First-principles data

Calculations on the gas-phase dissociation PtCp2 → PtCp + Cp with r2SCAN-D4//ωB97X-D3(BJ) (remark: not checked against measurements) yield a bond dissociation energy at 0 K of 3.26 eV.
Calculations on the gas-phase dissociation AlMe2(dmp) → AlMe(dmp) + CH3 (dmp: 3-dimethylaminopropyl) with CCSD(T)//ωB97X-D3(BJ) (remark: not checked against measurements) yield a bond dissociation energy at 0 K of 3.65 eV.
Calculations on the gas-phase dissociation Zr(SiH3)(NMe2)3 → Zr(NMe2)3 + SiH3 with r2SCAN-D4//ωB97X-D3(BJ) (remark: not checked against measurements) yield a bond dissociation energy at 0 K of 2.69 eV.
With PBE0-D3(BJ)//ωB97X-D3(BJ), we obtain for the gas-phase dissociation MgCl(NiPr2) → Mg(NiPr2) + Cl (remark: not checked against measurements) a bond dissociation energy at 0 K of 4.82 eV.
Calculations on the gas-phase dissociation SnH3(NHtBu) → SnH3 + NHtBu with CCSD(T)//ωB97X-D3(BJ) (remark: not checked against measurements) yield a bond dissociation energy at 0 K of 2.96 eV.
With CCSD(T)//ωB97X-D3(BJ), we obtain for the gas-phase dissociation SeCl(NiPr2) → Se(NiPr2) + Cl (remark: not checked against measurements) a bond dissociation energy at 0 K of 2.49 eV.
With r2SCAN-D4//ωB97X-D3(BJ), we obtain for the gas-phase dissociation VEt4 → VEt3 + C2H5 (remark: not checked against measurements) a bond dissociation energy at 0 K of 1.97 eV.
With CCSD(T)//ωB97X-D3(BJ), we obtain for the gas-phase dissociation GeCl3(NMe2) → GeCl2(NMe2) + Cl (remark: not checked against measurements) a bond dissociation energy at 0 K of 3.84 eV.
Calculations on the gas-phase dissociation Hf(OMe)4(py) → Hf(OMe)4 + pyridine (py: pyridine) with B2GP-PLYP-D3(BJ)//ωB97X-D3(BJ) (remark: not checked against measurements) yield a bond dissociation energy at 0 K of 0.72 eV.
Calculations on the gas-phase dissociation RhCp(vtms) → RhCp + SiMe3(vinyl) (vtms: vinyltrimethylsilane) with r2SCAN-D4//ωB97X-D3(BJ) (remark: not checked against measurements) yield a bond dissociation energy at 0 K of 2.53 eV.
With CCSD(T)//ωB97X-D3(BJ), we obtain for the gas-phase dissociation Ti(vinyl)4 → Ti(vinyl)3 + C2H3 (remark: not checked against measurements) a bond dissociation energy at 0 K of 2.75 eV.
Calculations on the gas-phase dissociation ZnMe2(SMe2) → ZnMe(SMe2) + CH3 with CCSD(T)//ωB97X-D3(BJ) (remark: not checked against measurements) yield a bond dissociation energy at 0 K of 3.23 eV.